First-principles data

1. Pd3Sr2Ge (space group R-3m), neutral vacancy on the germanium sublattice, 24-atom cell, from the pure elements: hybrid DFT (HSE06) (remark: doubtful: it includes the strain energy of another functional's geometry) E_form 2.31 eV
2. Ga2Ni5Pt (space group I4/mmm), neutral vacancy on the nickel sublattice (next to 4 Ga, 6 Ni and 2 Pt), 32-atom cell, from the pure elements: r2SCAN+rVV10 (remark: doubtful: it includes the strain energy of another functional's geometry) E_form 1.51 eV